Computed values

We ran HISS on V_O near the interface of HfO₂/SiO₂ on Si₀.₇₅Ge₀.₂₅(001) pseudomorphically strained to Si (2.6 Å into the amorphous SiO2 from interface 1, the upper (001) face of Si0.75Ge0.25 against SiO2, total charge 0, reaction: among the atoms of Si-Si + H2O, a step that breaks Si-H and O-H and forms Si-H and O-H) (remark: one path at one site in one model; a more direct path may be much lower; not checked against measurements) and found that its energy of the transition state relative to the neutral site alone and H2O in the gas is 0.25 eV.
When an O vacancy near the interface of SiO2 on the polar faces of 4H-SiC (1.2 Å into the amorphous SiO2 from interface 2, the C face, (000-1), of 4H-SiC against SiO2, total charge 0, reaction: Si-Si + H2O → Si-OH + H-Si) is calculated with DFT (r2SCAN) (remark: one path at one site in one model; the top is that of the reactants' approach, before the bond breaks; the bond breaks after this top; not checked against measurements), the energy of the transition state relative to the neutral site alone and H2O in the gas is -0.44 eV.